Zr3Al (space group Pm-3m, No. 221)
functional: MS2
elastic constant C33: 154 GPa
elastic constant C44: 78.6 GPa
elastic constant C66: 78.6 GPa

Sr2CdGe2OS6 (space group P-421m), on the r2SCAN structure
functional: HISS
calculated band gap: 4.2 eV
expt.: band gap = 2.95 eV (tetragonal)